Computed values

Compound  Theory  Remark  Result
amorphous (TiO2)0.561(Ta2O5)0.252(Sc2O3)0.187  r2SCAN with HSE06's shift  a learned potential made the glass  calculated optical gap E_opt from Tauc extrapolation 4.30 eV; refractive index n at λ = 633 nm 2.206
amorphous Hf75Al25 oxynitride with 30% N  r2SCAN with HSE06's shift  a learned potential made the glass  calculated optical gap E_opt from Tauc extrapolation 3.81 eV; refractive index n at λ = 633 nm 2.219
amorphous (SnO2)0.598(SiO2)0.227(HfO2)0.144(In2O3)0.031  r2SCAN with HSE06's shift  a learned potential made the glass  calculated optical gap E_opt from Tauc extrapolation 3.16 eV; refractive index n at λ = 633 nm 1.942
amorphous (HfO2)0.852(Sc2O3)0.093(SiO2)0.055  r2SCAN with HSE06's shift  a learned potential made the glass  calculated optical gap E_opt from Tauc extrapolation 5.52 eV; refractive index n at λ = 633 nm 2.074
amorphous (SnO2)0.8(SiO2)0.12(WO3)0.08  r2SCAN with HSE06's shift  a learned potential made the glass  calculated optical gap E_opt from Tauc extrapolation 2.89 eV; refractive index n at λ = 633 nm 2.005
amorphous Y50Nb22Al20La8 oxide  r2SCAN with HSE06's shift  a learned potential made the glass  calculated optical gap E_opt from Tauc extrapolation 4.55 eV; refractive index n at λ = 633 nm 2.014
amorphous Ge6Sb34Se60  r2SCAN with HSE06's shift  a learned potential made the glass; this method failed a lab check: Tauc gap, between like materials  calculated optical gap E_opt from Tauc extrapolation 1.44 eV
amorphous (Ta2O5)0.37(BaO)0.63  r2SCAN with HSE06's shift  a learned potential made the glass  calculated optical gap E_opt from Tauc extrapolation 5.32 eV; refractive index n at λ = 633 nm 1.909
amorphous Si29As25Se46  r2SCAN with HSE06's shift  a learned potential made the glass; this method failed a lab check: Tauc gap, between like materials  calculated optical gap E_opt from Tauc extrapolation 1.95 eV
amorphous Ge37Sb24Se39  r2SCAN with HSE06's shift  a learned potential made the glass; this method failed a lab check: Tauc gap, between like materials  calculated optical gap E_opt from Tauc extrapolation 0.397 eV
amorphous As32Se68  r2SCAN with HSE06's shift  a learned potential made the glass; this method failed a lab check: Tauc gap, between like materials  calculated optical gap E_opt from Tauc extrapolation 1.57 eV
amorphous Al43Hf29Ti28 oxide  r2SCAN with HSE06's shift  a learned potential made the glass  calculated optical gap E_opt from Tauc extrapolation 4.26 eV; refractive index n at λ = 633 nm 2.068
amorphous Si0.93Sr0.07O0.477N0.969  r2SCAN with HSE06's shift  a learned potential made the glass  calculated optical gap E_opt from Tauc extrapolation 4.65 eV; refractive index n at λ = 633 nm 1.904
amorphous Ge21Ga18Te61  r2SCAN with HSE06's shift  a learned potential made the glass; this method failed a lab check: Tauc gap, between like materials  calculated optical gap E_opt from Tauc extrapolation 0.622 eV
amorphous As31Ge17Se29Te23  r2SCAN with HSE06's shift  a learned potential made the glass; this method failed a lab check: Tauc gap, between like materials  calculated optical gap E_opt from Tauc extrapolation 1.08 eV
amorphous Ge21S61Te18  r2SCAN with HSE06's shift  a learned potential made the glass; this method failed a lab check: Tauc gap, between like materials  calculated optical gap E_opt from Tauc extrapolation 1.35 eV
amorphous (ZrO2)0.711(Ta2O5)0.205(BaO)0.084  r2SCAN with HSE06's shift  a learned potential made the glass  calculated optical gap E_opt from Tauc extrapolation 4.96 eV; refractive index n at λ = 633 nm 2.123
amorphous Si78B22 oxide  r2SCAN with HSE06's shift  a learned potential made the glass  calculated optical gap E_opt from Tauc extrapolation 8.46 eV; refractive index n at λ = 633 nm 1.451
amorphous Si0.65Al0.19B0.16O0.482N0.895  r2SCAN with HSE06's shift  a learned potential made the glass  calculated optical gap E_opt from Tauc extrapolation 4.74 eV; refractive index n at λ = 633 nm 1.873
amorphous (MgO)0.606(Y2O3)0.212(HfO2)0.182  r2SCAN with HSE06's shift  a learned potential made the glass  calculated optical gap E_opt from Tauc extrapolation 5.19 eV; refractive index n at λ = 633 nm 1.898
amorphous Al64Sr36 oxynitride with 21% N  r2SCAN with HSE06's shift  a learned potential made the glass  calculated optical gap E_opt from Tauc extrapolation 4.10 eV; refractive index n at λ = 633 nm 1.792
amorphous Ga8Ge28Te14Se50  r2SCAN with HSE06's shift  a learned potential made the glass; this method failed a lab check: Tauc gap, between like materials  calculated optical gap E_opt from Tauc extrapolation 1.07 eV
amorphous Si52B28Ba10Ge10 oxide  r2SCAN with HSE06's shift  a learned potential made the glass  calculated optical gap E_opt from Tauc extrapolation 6.35 eV; refractive index n at λ = 633 nm 1.523
amorphous Hf32Si30Nb20Zr18 oxide  r2SCAN with HSE06's shift  a learned potential made the glass  calculated optical gap E_opt from Tauc extrapolation 4.56 eV; refractive index n at λ = 633 nm 1.951